DFT results

- RbYTi2O6 in P4/mmm: r²SCAN+rVV10 shear elastic modulus 44 GPa, tensile modulus 113 GPa
- Cs4NbSbS3 in R3m, No. 160: r²SCAN+rVV10 shear elastic modulus 6 GPa, tensile modulus 16 GPa
- Mn3Ir2Sb3 in Imm2, No. 44: r²SCAN shear elastic modulus 33 GPa, tensile modulus 89 GPa
- KNbTe2 in P63/mmc: r²SCAN+rVV10 shear elastic modulus 32 GPa, tensile modulus 79 GPa